Q: What does HSE06 hybrid DFT give for Pb3SnSe2Te2 (Cm)?
A: The median energy of optical transitions is 2.555 eV.

Task: estimate the HSEsol result for YSeS (Pmmm, #47) (periodic 1/1 multilayer).
Answer: median energy of optical transitions 6.063 eV

Task: estimate the MVS result for GeSe₂ (I4̄2d, #122).
Answer: median energy of optical transitions 5.761 eV

Q: What does r2SCAN meta-GGA give for Cd4SeTe3 (R3m)?
A: The median energy of optical transitions is 4.805 eV.

Q: What does HSE06 hybrid DFT give for KRbO₂ (C2/m, #12) (periodic 2/2 multilayer)?
A: The median energy of optical transitions is 11.90 eV.

Q: What does HSE06 hybrid DFT give for tetragonal TiPbO₃?
A: The median energy of optical transitions is 8.011 eV.

Task: estimate the DFT (PBEsol) result for SnMg₂GeO₆ (C2/m, #12) (periodic 1/1 multilayer).
Answer: median energy of optical transitions 9.163 eV

Q: What does DFT (PBEsol) give for Ti₂PbBaO₆ (P4mm, #99) (periodic 1/1 multilayer)?
A: The median energy of optical transitions is 5.798 eV.